Computed values

1. monoclinic hafnium oxide, (La_{Hf}–Mg_{Hf}) defect complex: HSE06 (remark: the host may rearrange around La_Hf–Mg_Hf(-1)) total magnetisation (charge state -1) 0 μ_B